{"compound": "CoIrTa (10-10)", "space_group": "P6₃/mmc", "system": "14.6 Å film", "method": "N12", "surface formation energy [J/m^2]": 2.8}
{"compound": "Fe3Sn", "space_group": "P63/mmc", "system": "(10-10) surface, 4.6 Å film", "method": "r2SCAN", "remark": "doubtful: it includes the strain energy of another functional's geometry", "surface formation energy [J/m^2]": 1.1}
{"compound": "IrTi₃ (110)", "space_group": "Fm-3m", "system": "6.6 Å film", "method": "PET-OMAD-S (machine-learned potential)", "surface formation energy [J/m^2]": 2.0}
{"compound": "CuV₅ (010)", "space_group": "Cmmm", "system": "6.0 Å film", "method": "HISS", "remark": "doubtful: it includes the strain energy of another functional's geometry", "surface formation energy [J/m^2]": 3.3}
{"compound": "Y2PdGa", "space_group": "P4/mmm", "system": "(110) surface, 7.4 Å film", "method": "PBEsol", "surface formation energy [J/m^2]": 1.2}
{"compound": "Cu₂PdTi₂ (110)", "space_group": "P4/nmm", "system": "4.5 Å film", "method": "PBEsol", "surface formation energy [J/m^2]": 1.8}
{"compound": "AgScSn (11-20)", "space_group": "P-6m2", "system": "4.7 Å film", "method": "WC", "remark": "doubtful: it includes the strain energy of another functional's geometry", "surface formation energy [J/m^2]": 1.1}
{"compound": "Zr5Al3", "space_group": "I4/mcm", "system": "(101) surface, 7.2 Å film", "method": "HSE06", "remark": "doubtful: it includes the strain energy of another functional's geometry", "surface formation energy [J/m^2]": 1.8}
{"compound": "CaBiO2Cl", "space_group": "P21/m", "system": "(010) surface, 10.2 Å film", "method": "r2SCAN", "surface formation energy [J/m^2]": 0.6}
{"compound": "Bi₂MgO₄ (010)", "space_group": "C2/m", "system": "6.7 Å film", "method": "PBEsol", "surface formation energy [J/m^2]": 0.8}
{"compound": "Ge₆Mo₂W (001)", "space_group": "Fmmm", "system": "14.0 Å film", "method": "MACE-MPA-0 (machine-learned potential)", "surface formation energy [J/m^2]": 1.3}
{"compound": "CSc₂ (11-20)", "space_group": "R-3m", "system": "13.2 Å film", "method": "HSE06", "remark": "doubtful: it includes the strain energy of another functional's geometry", "surface formation energy [J/m^2]": 2.0}
{"compound": "CeO₄Si (100)", "space_group": "I4₁/amd", "system": "10.5 Å film", "method": "PBEsol", "surface formation energy [J/m^2]": 0.7}
{"compound": "AlBaSi₂Zn (100)", "space_group": "I-4m2", "system": "4.4 Å film", "method": "r2SCAN", "surface formation energy [J/m^2]": 0.8}
{"compound": "TaRh3", "space_group": "P63/mmc", "system": "(0001) surface, 4.4 Å film", "method": "optB88-vdW", "remark": "doubtful: it includes the strain energy of another functional's geometry", "surface formation energy [J/m^2]": 2.4}
{"compound": "MnO2", "space_group": "Fd-3m", "system": "(001) surface, 8.0 Å film", "method": "r2SCAN", "remark": "not the ground state", "surface formation energy [J/m^2]": 1.2}
{"compound": "AlAuTi (11-20)", "space_group": "P-6m2", "system": "4.3 Å film", "method": "MS-B86bl", "remark": "doubtful: it includes the strain energy of another functional's geometry", "surface formation energy [J/m^2]": 1.6}
{"compound": "Mo₄Ta₃ (101)", "space_group": "I4/mmm", "system": "9.5 Å film", "method": "optB88-vdW", "remark": "doubtful: it includes the strain energy of another functional's geometry", "surface formation energy [J/m^2]": 3.6}
{"compound": "HgP2", "space_group": "Cm", "system": "(11-20) surface, 10.0 Å film", "method": "r2SCAN+SOC", "remark": "doubtful: it includes the strain energy of another functional's geometry", "surface formation energy [J/m^2]": 0.4}
{"compound": "Au₃GaSn (010)", "space_group": "P2₁/m", "system": "8.4 Å film", "method": "r2SCAN+SOC", "remark": "doubtful: it includes the strain energy of another functional's geometry", "surface formation energy [J/m^2]": 0.7}
{"compound": "CGaHf₂ (11-20)", "space_group": "R-3m", "system": "4.9 Å film", "method": "HSE06", "remark": "doubtful: it includes the strain energy of another functional's geometry", "surface formation energy [J/m^2]": 2.6}
{"compound": "CaHf₄Zn₅ (101)", "space_group": "P4/mmm", "system": "13.0 Å film", "method": "r2SCAN-L", "remark": "doubtful: it includes the strain energy of another functional's geometry", "surface formation energy [J/m^2]": 1.7}
{"compound": "Cu7In6", "space_group": "R-3m", "system": "(10-11) surface, 4.4 Å film", "method": "PBEsol", "surface formation energy [J/m^2]": 0.9}
{"compound": "BiNb₅ (100)", "space_group": "Cmmm", "system": "9.2 Å film", "method": "PET-MAD-S 1.6 (machine-learned potential)", "surface formation energy [J/m^2]": 1.8}